Calculated properties

* the gas-phase reaction Hf(NMe2)3(OEt) → Hf(NMe2)3(OH) + C2H4: ωB97M-V//PBE0-D3(BJ) (remark: not checked against measurements) enthalpy of activation, ΔH‡, at T = 298 K for one step 276.9 kJ/mol, ΔG^‡ for one step at 298 K, 1 bar 279 kJ/mol, ΔG^‡ for one step at 500 K, 1 bar 280 kJ/mol, ΔG^‡ for one step at 700 K, 1 bar 280 kJ/mol
* gas-phase reaction CoCp(CO) + SiH3NHSiH3 → CoH(N(SiH3)2)Cp(CO), second reactant: a molecular model of an imide bridge; surface modeled: silicon nitride: PBE0-D3(BJ)//ωB97X-D3(BJ) (remark: not checked against measurements) activation enthalpy at 298 K relative to the separated reactants on the singlet surface 77.9 kJ/mol
* the gas-phase reaction cyclo[C(CH3)CH2CH2CH2CH2CH] → cyclo[C(CH3)CHCH2CH2CHCH] + H2: CCSD(T)//PBE0-D3(BJ) (remark: the same calculation in ωB97M-V missed its lab check on main-group barriers) ΔH‡ at 298 K for one step 263.1 kJ/mol
* the gas-phase reaction Pt(acac)2 → Pt(acac)(CH3) + CH3C(O)CHCO, acac: acetylacetonate: optB88-vdW//PBE0-D3(BJ) (remark: the same calculation in ωB97M-V missed its lab check on main-group barriers; the saddle lies below the separated products; a bond opens before this saddle, over an unknown barrier) ΔH‡ at 298 K for one step 169.0 kJ/mol
* the gas-phase ligand exchange MoOCl3 + SiH3N(CH3)2 → MoO(N(CH3)2)Cl2 + SiH3Cl: PBE0-D3(BJ)//ωB97X-D3(BJ) (remark: not checked against measurements) enthalpy barrier at 298 K with respect to the free reactants on the doublet potential energy surface -31.5 kJ/mol
* gas-phase ligand exchange Pt(MeCp)(CH3)3 + Zn(C2H5)2 → Pt(C2H5)(MeCp)(CH3)2 + Zn(C2H5)(CH3): PBE0-D3(BJ)//ωB97X-D3(BJ) (remark: not checked against measurements; a far lower saddle may exist) activation enthalpy at 298 K relative to the separated reactants on the singlet surface 159.6 kJ/mol
* gas-phase reaction BH2OCH(CH2N(CH3)2)(CH3) → CH3N(CH3)CH2CHCH2 + BH2OH: r2SCAN-D4//PBE0-D3(BJ) (remark: the same calculation in ωB97M-V missed its lab check on main-group barriers) ΔH‡ at 298 K for one step 244.4 kJ/mol
* gas-phase abstraction Ir(MeCp)(chd) + CH3 → Ir(cyclo[C(CH2)CHCHCHCH])(chd) + CH4, chd: 1,3-cyclohexadiene: PW6B95-D3(BJ)//ωB97X-D3(BJ) (remark: the same calculation in ωB97M-V missed its lab check on activation energies) enthalpy barrier at 298 K with respect to the free reactants on the doublet potential energy surface 33.0 kJ/mol
* gas-phase reaction WHBr4 → WBr3 + HBr: ωB97M(2)//PBE0-D3(BJ) (remark: not checked against measurements; the products need a change of spin) enthalpy of activation, ΔH‡, at T = 298 K for one step 192.6 kJ/mol
* the gas-phase reaction SiH3Me + HF → SiH2MeF + H2: ωB97M(2)//PBE0-D3(BJ) (remark: not checked against measurements; the barrier from the reactants' complex may be much higher) single-step enthalpy of the transition state relative to separated reactants at 298 K 127.1 kJ/mol
* addition channel of the gas-phase WOCl<sub>4</sub> + H<sub>2</sub> reaction leading to WH(OH)Cl<sub>4</sub>: r2SCAN-D4//ωB97X-D3(BJ) (remark: not checked against measurements) activation enthalpy at 298 K relative to the separated reactants on the singlet surface 183.4 kJ/mol
* gas-phase reaction GaH2Et → GaH3 + C2H4: ωB97M-V//PBE0-D3(BJ) (remark: this method missed its lab check) enthalpy of activation, ΔH‡, at T = 298 K for one step 136.9 kJ/mol, ΔG^‡ for one step at 298 K, 1 bar 143 kJ/mol, ΔG^‡ for one step at 500 K, 1 bar 147 kJ/mol, ΔG^‡ for one step at 700 K, 1 bar 150 kJ/mol
* gas-phase reaction cyclo[CH(SiCl3)CHCHCHCH] → cyclo[C(SiCl2)CHCHCHCH] + HCl: rev-vdW-DF2//PBE0-D3(BJ) (remark: the same calculation in ωB97M-V missed its lab check on main-group barriers; the saddle lies below the separated products) ΔH‡ at 298 K for one step 256.7 kJ/mol
* the gas-phase silylation SnCl2 + SiH4 → Sn(SiH3)Cl + HCl: ωB97M-V//ωB97X-D3(BJ) (remark: not checked against measurements) activation enthalpy at 298 K relative to the separated reactants on the singlet surface 144.5 kJ/mol
* gas-phase protolysis NiCp2 + HI → NiCpI + CpH: ωB97M-V//ωB97X-D3(BJ) (remark: this method missed its lab check on activation energies) TS enthalpy relative to isolated reactants (triplet surface, T = 298 K) 70.9 kJ/mol
* gas-phase reaction InMe2(StBu) → InMe2(SH) + Me2C=CH2: r2SCAN-D4//PBE0-D3(BJ) (remark: not checked against measurements) enthalpy of activation, ΔH‡, at T = 298 K for one step 205.2 kJ/mol